Simulation summary

r2SCAN meta-GGA predicts that Ti4Mn6AlGe [P-3m1, No. 164] (remark: the magnetic order is undecided) has a net magnetic moment of 0.00 μB per atom.
r2SCAN meta-GGA gives Ba2Fe3O7 [I-4, No. 82] a net magnetic moment of 0.00 μB per atom.
r2SCAN+rVV10 gives Cu3Ge2Sb5 [P1] a net magnetic moment of 0.00 μB per atom.
r2SCAN meta-GGA gives KClO3 [P3m1] a net magnetic moment of 0.00 μB per atom.
r2SCAN meta-GGA predicts that Na2RuSbO6 [R-3] has a net magnetic moment of 0.00 μB per atom.
r2SCAN+rVV10 gives Ag3InGeO5 [P21/m, No. 11] a net magnetic moment of 0.00 μB per atom.
HSE06 hybrid DFT gives Zr3GeO8 [P-43m, No. 215] a net magnetic moment of 0.00 μB per atom.
r2SCAN+U gives Y2Cu2O5 [Pna21] (remark: the magnetic order is undecided) a net magnetic moment of 0.00 μB per atom.
r2SCAN meta-GGA gives ErFeZn2 [P4/nmm, No. 129] (remark: 4f moments left out) a net magnetic moment of 0.47 μB per atom.
r2SCANh gives CaSm2O4 [Pbam, No. 55] (remark: 4f moments left out) a net magnetic moment of 0.00 μB per atom.
r2SCAN+U gives CuNi2CrO6 [P-1] (remark: the magnetic order is undecided) a net magnetic moment of 0.15 μB per atom.
r2SCAN meta-GGA gives InMo3N5 [P31m] a net magnetic moment of 0.00 μB per atom.
r2SCAN meta-GGA predicts that RaRhCuH6 [P312, No. 149] has a net magnetic moment of 0.00 μB per atom.
r2SCAN meta-GGA predicts that Mg6FeRu3 [R32, No. 155] has a net magnetic moment of 0.00 μB per atom.
r2SCAN meta-GGA predicts that GaHfN2 [P3m1] has a net magnetic moment of 0.00 μB per atom.
r2SCAN+rVV10 predicts that BNH3F3 [R3m, No. 160] has a net magnetic moment of 0.00 μB per atom.
r2SCAN meta-GGA predicts that orthorhombic SrCuO2 has a net magnetic moment of 0.00 μB per atom.
r2SCAN meta-GGA gives SrMgZr2N4 [R-3m, No. 166] a net magnetic moment of 0.00 μB per atom.
r2SCAN+rVV10 gives Cu2MgSiTe4 [I-42m, No. 121] a net magnetic moment of 0.00 μB per atom.
r2SCAN meta-GGA predicts that TiSi2N4 [R-3m, No. 166] has a net magnetic moment of 0.00 μB per atom.
r2SCAN meta-GGA gives Cs2Se [P42/mnm, No. 136] a net magnetic moment of 0.00 μB per atom.
r2SCAN meta-GGA predicts that GeTaO4 [C2/m, No. 12] has a net magnetic moment of 0.00 μB per atom.
r2SCAN meta-GGA gives VCu2Zn [P4/mmm, No. 123] a net magnetic moment of 0.00 μB per atom.
r2SCAN meta-GGA predicts that Au2MoO4 [C2/c, No. 15] has a net magnetic moment of 0.00 μB per atom.